First-principles data

With DFT (PBEsol), we obtain for Mn2TaNbO8 (space group #3) a mean distance from the Mn site to its 8 nearest neighbours of 2.273 Å.